Simulation summary

crystal & space group & method & lowest zone-center optical phonon frequency (negative if imaginary) [cm⁻¹] \\
\hline
ordered Sn0.5Si0.5O2 & C2221 & SevenNet-0 (machine-learned potential) & 48.58 \\